We ran PBEsol ΔSCF on r²SCAN+rVV10 geometries on a surface Hf atom (bonded to 6 O, and to O of the adsorbate; 1.6 Å below the adsorbate-free surface's top heavy atom; one of 3 alike) beside intact adsorbed Mo(CO)6 on hydroxylated (-111) face of monoclinic-phase HfO2 bearing 2.3 terminal and 2.3 bridging OH groups per square nanometer (adsorbate coverage of 0.76 per nm²) (remark: its lab check passed, but had no case like this; its calibration, in a metal, may not carry over; a bond of the surface opens; less sure for a transition metal in a compound) and found that its Hf 4f7/2 core-electron binding energy (CEBE) from the adsorbate-free substrate's vacuum level on a scale anchored to one measured line is 21.04 eV.